Computed values

compound & system & theory & remark & result \\
\hline
unsupported 6-cation-layer (001) slab cleaved from ferroelectric o-ZrO2 (Pca21) & polar axis c, with 1 × (O²⁻ added on the positive face and O²⁻ taken off on the negative face) per 27 Å² cell, faces named by its polarization as cut & PBEsol on r2SCAN+rVV10 geometries & not checked against measurements; the film left that phase as it relaxed, and what it became depends on the search & surface excess energy per unit area relative to the parent crystal, averaged over both sides 1.530 J/m^2; ΔE vs. bulk monoclinic (P21/c) 477.1 meV per cation; vacuum-level shift on going from the negatively to the positively polarised face -0.27 eV \\
unsupported 8-cation-layer (101) slab cleaved from ferroelectric o-Hf0.5Zr0.5O2 (Pca21) & polar along c, Hf and Zr ordered in alternate layers, positive face carrying 2 extra OH⁻ and negative face 2 extra H⁺ per 37 Å² & LDA on r2SCAN+rVV10 geometries & not checked against measurements; includes the effect of the field from its faces' net charge; it may have no barrier to the lower form; only metastable & slab energy in excess of the bulk crystal and free H2O at 0 K, divided by the total area of both surfaces 1.147 J/m^2; energy measured from the monoclinic (P21/c) bulk and a reservoir of free H2O at 0 K 372.7 meV per cation; H2O adsorption energy per pair of charges placed on the faces, relative to the clean slab (negative if exothermic) -2.087 eV \\
a free-standing (111) film of 8 cation layers cut from rhombohedral (R3) HfO2 & indexed on a 5.1 × 5.1 × 5.1 Å cell, bare, faces named by its polarization as cut & PBEsol on r2SCAN+rVV10 geometries & not checked against measurements; the film left that phase as it relaxed, and what it became depends on the search & surface excess energy per unit area relative to the parent crystal, averaged over both sides 0.816 J/m^2; ΔE vs. bulk monoclinic (P21/c) 332.6 meV per cation; vacuum-level shift on going from the negatively to the positively polarised face -3.36 eV \\
freestanding (100)-oriented rutile TiO2 (P42/mnm) film 2 cation layers thick & clean slab & HSE06 on r2SCAN+rVV10 geometries & not checked against measurements; the film left that phase as it relaxed, and what it became depends on the search & surface excess energy per unit area relative to the parent crystal, averaged over both sides 0.692 J/m^2; vacuum-level difference ΔE_vac between the two sides (absolute value) 0.00 eV \\
C2/m β-Ga2O3 as a free-standing (001) film of 2 cation layers & pristine surface, indexed using lattice parameters 12.2, 3.0 and 5.8 Å & PBEsol on r2SCAN+rVV10 geometries & not checked against measurements; the film left that phase as it relaxed, and what it became depends on the search & surface excess energy per unit area relative to the parent crystal, averaged over both sides 0.848 J/m^2; energy relative to the bulk β (C2/m) phase 492.8 meV per cation; vacuum-level difference ΔE_vac between the two sides (absolute value) 0.00 eV \\
a free-standing (0001) film of 2 cation layers cut from wurtzite (P63mc) AlN & bare, faces named by its polarization as cut & LDA on r2SCAN+rVV10 geometries & not checked against measurements; the film left that phase as it relaxed, and what it became depends on the search & surface excess energy per unit area relative to the parent crystal, averaged over both sides 1.481 J/m^2; energy above the bulk wurtzite phase (P63mc) 769.9 meV per cation; vacuum-level shift on going from the negatively to the positively polarised face 0.00 eV \\
unsupported w-ZnO(10-10) film (P6_3mc, 2 cation layers) & clean slab & r2SCAN on r2SCAN+rVV10 geometries & not checked against measurements; the film left that phase as it relaxed, and what it became depends on the search & surface excess energy per unit area relative to the parent crystal, averaged over both sides 1.030 J/m^2; energy above the bulk wurtzite phase (P63mc) 539.9 meV per cation; vacuum-level difference ΔE_vac between the two sides (absolute value) 0.00 eV \\